Ba3Sr2In2 intermetallic (R-3m); r2SCAN; magnetic moment per atom 0.0 μ_B/atom
Ba2NpNbO6 (barium neptunium niobium oxide) (C2/m); r2SCAN+U; magnetic moment per atom 0.0 μ_B/atom